Simulation summary

HSE06 on r2SCAN geometries run on amorphous oxide with a metal composition of In:Ga:Zn = 2:1:3, O atom (bonded to 2 In and 2 Zn at 1.99 to 2.22 Å), defect-free, quenched sample 3 (remark: such values missed their lab check; a learned potential made the glass) finished: ¹⁷O quadrupole coupling C_Q (eQV_zz/h) = -3.86 MHz
ωB97M-V/SMD//B3LYP-D4 run on second transition state in the aqueous cleavage of the Si-H bond of Si(SiH3)3-H (a cluster model of silicon) by HF2⁻, 2 further explicit waters, etchant at 1 mol/L, associative path; at this point: Si-H breaks and H transfer finished: Si-H WBO (bond to leaving group) = 0.62, IAO atomic charge at the Si centre = 0.36 e, IAO-derived partial atomic charge on the H being displaced = -0.31 e
HSE06 on r2SCAN geometries run on amorphous In-Ga-Zn oxide (In:Ga:Zn = 1:1:4), Ga atom (bonded to 4 O at 1.84 to 1.90 Å), defect-free, quenched sample 6 (remark: such values missed their lab check; a learned potential made the glass) finished: ⁷¹Ga quadrupole coupling constant (C_Q) = 16.9 MHz
PBEsol + non-self-consistent spin-orbit coupling on rescaled r2SCAN geometries run on Pt₂Si (I4/mmm), self-supporting film (orientation (001), thickness 1.29 nm), 9 atomic layers, both faces Si-terminated, 300 K, current along [110] (remark: not checked against measurements) finished: ballistic conductance per unit width = 7.17 G₀/nm, specific ballistic conductance Gb/A = 0.432 ×10¹⁵ S/m², conductance per unit cross section relative to bulk in the ballistic limit = 0.838, fraction of bulk conductivity at the same constant scattering time = 0.486
ωB97X-D3(BJ) (ωB97X-V for some structures) run on the reactant complex of the gas-phase oxidative addition Ru(PhEt) + SiHCl3 → RuH(SiCl3)(PhEt), triplet; PhEt: ethylbenzene finished: entropy with respect to the infinitely separated reactants (298 K, 1 bar) = -152.1 J/(mol K)
DD-r2SCAN run on zinc-blende GaAs (F-43m), interstitial As, net spin 0 μB at charge +1 and 1 μB at charge 0, in a metastable form at charge 0 (remark: one vibration describes it poorly; from an extrapolated curve; such barriers missed their lab check, and real ones can be far lower) finished: ΔEb for e⁻ capture (Marcus), initial charge state +1 = 0.04 eV
DFT (r2SCAN) run on amorphous oxide with a metal composition of In:Ga:Zn = 3:2:1, In atom (with a share of the trapped electrons; neighbours O at 2.16, 2.22, 2.22 and 2.29 Å; nearest metal Zn at 3.01 Å; 1.89 Å from the defect) at an O vacancy (charge 0; the missing O was bonded to 3 In and 1 Zn; nearest metals In at 1.9 Å, Zn at 1.9 Å, In at 2.1 Å, In at 3.2 Å and Zn at 3.5 Å) (remark: such values missed their lab check, which had only other elements; a learned potential made the glass; it may ionize in a larger cell) finished: ¹¹⁵In NQCC (C_Q) = 87 MHz, electric field gradient asymmetry parameter = 0.32
r2SCAN+rVV10 run on LaF3(0001), ligand transfer F* + B(CH3)3 → CH3* + BF(CH3)2, which hands CH3 to a top La atom (originally bonded to 9 F), 1.33 nm² cell (remark: the saddle covers only a later part of the step) finished: TS Bader partial charge on the reacting La atom = 2.37 e, TS Bader partial charge on the reacting F atom = -0.86 e, TS Bader partial charge on the reacting B atom = 2.18 e, TS Bader partial charge on the reacting C atom = -0.46 e
r2SCAN+rVV10 run on β-Si3N4(0001) with 6.0 NH2 and 6.0 NH per nm², band of the twist of NH2 bonded to Hf and Si (mixed with the rock of NH2 bonded to Hf and Si; the lower in wavenumber of 2 such; one mode per cell) at the reacting site after the step N-HfCl2(NH2)* + NH3 → N-HfCl(NH2)2* + HCl (earlier: HfCl4 binds at N-H and loses Cl as HCl, then NH3 replaces the grafted group's Cl with NH2, releasing HCl), 1.5 nm² cell (remark: the product may have lower forms) finished: contrib. of named motion to band = 71 %
BEEF-vdW on rev-vdW-DF2 geometries run on unmodified niobium (110), ordered monolayer of the thiol C12H26S (R-SH → RS* + ½ H2, R = dodecyl), 5.21 molecules per nm², 2 per cell (remark: this kind of calculation missed its lab check; such changes were mostly too negative) finished: WF shift vs. uncoated substrate = -2.17 eV
hybrid DFT (HSE06) run on wurtzite GaN (P63mc), Zn on Ga's site next to Zn on Ga's site, charge 0, spin 1, about Cs symmetry, nucleus: Ga with 4 N at 1.92 to 1.96 Å, 3.83 Å from the atom with the most spin (remark: probably depends on the cell's size) finished: ⁶⁹Ga quadrupolar coupling constant CQ = -10.7 MHz, asymmetry parameter η = 0.72, site spin magnetisation (Voronoi-cell integration) = -0.004 electrons, s-orbital spin population in the atom's PAW sphere = -0.004 electrons, p-projected spin magnetization within the atom's PAW sphere = -0.004 electrons, integrated d spin density inside the atomic PAW sphere = 0.008 electrons
HSE06 on r2SCAN geometries run on amorphous indium-zinc oxide (5:1 In:Zn), O atom (bonded to 1 In and 3 Zn; 2.89 Å from the defect) at an O vacancy holding two H (charge +2; as one H on metal and a hydroxyl; the missing O was bonded to 2 In and 1 Zn; nearest metals Zn at 1.8 Å, In at 2.2 Å, In at 2.5 Å, In at 3.4 Å and In at 3.4 Å) (remark: such values missed their lab check; a learned potential made the glass; the sign means little, as η is near 1) finished: ¹⁷O quadrupole coupling C_Q (eQV_zz/h) = -2.63 MHz
r2SCAN with HSE06 band edges run on ordered ZnSe₀.₂₅S₀.₇₅ (P-43m), Mo_Zn center, an ordered alloy, in the growth that favours it most, with chemical potentials relative to the elements of 0 eV for Mo and -0.5 eV for Zn (remark: not checked against measurements) finished: formation energy (charge +2, Fermi level at VBM) = -0.18 eV, formation energy (charge +1, Fermi level at VBM) = 1.00 eV, formation energy (charge 0, Fermi level at VBM) = 2.88 eV, formation energy (charge -1, Fermi level at VBM) = 5.47 eV, formation energy (charge -2, Fermi level at VBM) = 8.79 eV, formation energy (EF = Eg/2) = 2.52 eV
PBEsol on HSE06 geometries run on anatase TiO₂ (I4₁/amd), Cr_Ti center, charge +1, spin 1/2, about Cs symmetry, nucleus: O with 2 Ti at 1.88 to 1.92 Å and 1 Cr at 2.07 Å, 2.07 Å from the atom with the most spin finished: isotropic hyperfine parameter a for ¹⁷O = 0.04 MHz, anisotropic ¹⁷O hyperfine coupling constant b (A∥ = a + 2b) = -4.68 MHz, CQ(¹⁷O) = 1.50 MHz, site spin magnetisation (Voronoi-cell integration) = 0.023 electrons
r2SCAN on HSE06 geometries run on rutile GeO₂, As_Ge center, charge 0, spin 1/2, about D2h symmetry, nucleus: Ge with 6 O at 1.87 to 1.92 Å, 2.9 Å from the atom with the most spin, mean of 2 alike (remark: this charge is never the stable one) finished: site spin magnetisation (Voronoi-cell integration) = 0.007 electrons
r2SCAN+rVV10//rev-vdW-DF2 run on reaction NH₃* + Cl* → NH₂* + HCl* on Al/Cu-terminated η2-CuAl(001) (axes b < c < a) (remark: not checked against measurements) finished: ΔE of reaction with adsorbates at infinite separation = 1.49 eV
LAK on r2SCAN geometries run on amorphous indium-gallium oxide (1:2 In:Ga), Ga atom (bonded to 4 O; to 5 O without the defect; 2.26 Å from the defect) at an O vacancy (charge +2; the missing O was bonded to 3 In and 1 Ga; nearest metals Ga at 2.3 Å, In at 2.3 Å, In at 2.4 Å, In at 2.7 Å and Ga at 2.9 Å) (remark: such values missed their lab check; a learned potential made the glass) finished: ⁷¹Ga quadrupole coupling constant (C_Q) = -19.3 MHz
hybrid DFT (HSE06) run on Mg3CdTe4 (P-43m), interstitial F, an ordered alloy, with the pure elements as reservoirs (remark: a lower state may be missing; not checked against measurements) finished: formation energy (EF = Eg/2) = -3.53 eV, stable charge state q at midgap EF = -1 e, formation energy (charge +1, Fermi level at VBM) = -3.21 eV, formation energy (charge -1, Fermi level at VBM) = -2.16 eV
hybrid DFT (HSE06) run on α-Al₂O₃ (R-3c), Ge_Al–Oᵢ, in its lowest form at each charge (remark: not checked against measurements) finished: (-1/-3) transition level above the valence band = 6.06 eV, ∂(ε(-1/-3) − E_VBM)/∂P = 45 meV/GPa, shift per unit pressure of the (-1/-3) trap depth measured from the conduction band edge, EC − ET = 6 meV/GPa
hybrid DFT (HSE06) run on rutile SnO2 (P42/mnm), Ni on Sn's site, in its lowest form at each charge (remark: the spin is unsure; not checked against measurements) finished: (-1/-2) double acceptor level above the valence band = 2.03 eV, ∂(ε(-1/-2) − E_VBM)/∂P = 36 meV/GPa, shift per unit pressure of the (-1/-2) trap depth measured from the conduction band edge, EC − ET = 19 meV/GPa
ωB97M-V//ωB97X-D3(BJ) run on pre-reactive complex for the protonolysis reaction Ta(CH₃O)₂Cl₃ + CH₃OH → Ta(CH₃O)₃Cl₂ + HCl in the gas phase, singlet (remark: not checked against measurements) finished: H_rel (298 K, separated reactants as zero) = -89.6 kJ/mol
HSE06 on r2SCAN+rVV10 geometries run on Mg/Nb co-substituted ZrO₂ (monoclinic, P21/c) with cation fractions of 6.25% and 12.5%, respectively, stress-free, one quasi-random Zr26Nb4Mg2O64 cell (remark: not checked against measurements) finished: theoretical Eg (counting any defect levels) = 4.6 eV
optB88-vdW//rev-vdW-DF2 run on reaction MoCp(CO)2(NO)* → MoCp(CO)(NO)* + CO* on Mo(110) precovered with 9.1 CO per nm², 1.75 nm² cell (remark: the same calculation in rev-vdW-DF2 missed its lab check on clean surfaces' barriers; an adsorbed state may be short-lived; the barrier may be too high, as the path starts above the reactants' lowest state) finished: Ea from the adsorbed reactant = 1.61 eV
optB88-vdW//rev-vdW-DF2 run on the reaction HCO* → CH* + O* on Si-terminated HfSi(210) (axes b < c < a) (remark: the same calculation in rev-vdW-DF2 missed its lab check) finished: Ea from the adsorbed reactant = 0.62 eV
hybrid DFT (HSE06) run on zircon-type HfSiO₄, K_Si center, with the pure elements as reservoirs (remark: not checked against measurements) finished: formation energy (charge -1, Fermi level at VBM) = 15.43 eV, formation energy (charge -3, Fermi level at VBM) = 21.98 eV
ωB97M-V//ωB97X-D3(BJ) run on gaseous PMe(NiPr2), name: (diisopropylamido)(methyl)phosphorus (remark: not checked against measurements) finished: adiabatic IE = 5.84 eV
transition-state theory on ωB97M-V//r2SCAN+rVV10 run on OH-terminated α-cristobalite SiO₂(101), 4.9 single SiOH/nm², reaction O-ZnCl* + H → O-Zn* + HCl (ligand's removal by a hydrogen atom; following O-H* + ZnCl2 → O-ZnCl* + HCl; the grafted Zn is bonded to one O and one OH of the surface), 1.63 nm² cell (remark: not checked against measurements) finished: base-10 logarithm of the per-site rate (s⁻¹, per free site) of barrier crossing from the gas at 1 Torr and 100 °C = -4.3, base-10 logarithm of the per-site rate (s⁻¹, per free site) of barrier crossing from the gas at 1 Torr and 200 °C = -2.2, base-10 logarithm of the per-site rate (s⁻¹, per free site) of barrier crossing from the gas at 1 Torr and 300 °C = -0.9, base-10 logarithm of the per-site rate (s⁻¹, per free site) of barrier crossing from the gas at 1 Torr and 400 °C = 0.1
TASK on r2SCAN+rVV10 geometries run on HfS₂ (P-3m1) with Cl replacing 5.56% of the S atoms, i.e. 1.7×10²¹ Cl atoms per cm³, bulk layered crystal, periodic array of neutral dopants, at the undoped r2SCAN+rVV10 lattice, no spin-orbit coupling (remark: not checked against measurements) finished: EF − E_CBM of the pure host at equal electron concentration with a homogeneous compensating background charge = 0.189 eV
transition-state theory on r2SCAN+rVV10 run on a-As₂Se₃, reaction As-As + HF → As-F + H-As of one molecule with one As-As bond, at one 2.57 Å bond picked for a low product, with the attacked As bonded to 2 Se and 1 As, and the leaving As to 2 Se and 1 As at angles of 97° and 98° to the bond (remark: not checked against measurements; a learned potential made the glass; other bonds change too; a higher saddle may lie on the way; no tunnelling or back reaction) finished: log₁₀ A (pre-exponential factor A in s⁻¹, with zero-point correction, 25 °C) = 13.8, log10 of the first-order rate constant in s⁻¹ at 400 °C for a molecule adjacent to the bond = -0.4, lg r at 400 °C (reaction frequency r per bond in s⁻¹, gas uptake equilibrated at 1 bar) = -4.9, log₁₀ A (pre-exponential factor A in s⁻¹, with zero-point correction, 400 °C) = 13.0, log10 of the first-order rate constant in s⁻¹ at 900 °C for a molecule adjacent to the bond = 5.0, lg r at 900 °C (reaction frequency r per bond in s⁻¹, gas uptake equilibrated at 1 bar) = -0.3
r2SCAN+rVV10 run on planar-constrained layered hexagonal phase of Al₀.₇₅Sc₀.₂₅N with 8.33% of the cations replaced by Ti and 8.33% of the anions by C, stress-free, one quasi-random Al32Sc12Ti4C4N44 cell (remark: not checked against measurements) finished: a lattice parameter = 3.417 Å, c lattice parameter = 4.287 Å
LAK on r2SCAN geometries run on amorphous oxide with a metal composition of In:Ga:Zn = 4:2:3, metal with a share of the trapped electrons at an O vacancy (charge 0) (remark: such values missed their lab check, which had only other elements; a learned potential made the glass; some sites may ionize in a larger cell; some sites include a lasting rearrangement of the glass) finished: mean absolute nuclear quadrupole coupling constant C_Q of indium-115 across 24 sites where that atom is indium = 237 MHz, ¹¹⁵In C_Q magnitude (min. of 24 In sites) = 88 MHz, max abs(C_Q) for ¹¹⁵In over 24 sites where that atom is In = 460 MHz, 1σ scatter of absolute ¹¹⁵In C_Q values over 24 sites occupied by In = 93 MHz, absolute value of C_Q(¹¹⁵In), averaged over the 4 sites with 3-fold oxygen coordination = 319 MHz, absolute value of C_Q(¹¹⁵In), averaged over the 13 sites with 4-fold oxygen coordination = 246 MHz
hybrid DFT (HSE06) run on O vacancy with added H near the interface of Al₂O₃ on InP(001) terminated by In, 0.1 Å into the amorphous Al2O3 from interface 1, the upper cation-terminated (001) face of InP against Al2O3 (remark: one site in one model; one charge is only metastable; includes a wider rearrangement of the stack; this method missed its lab check) finished: trap energy ET − EV for the +1/0 transition, with respect to the InP valence band = 1.45 eV, trap energy ET − EV for the 0/-1 transition, with respect to the InP valence band = 1.64 eV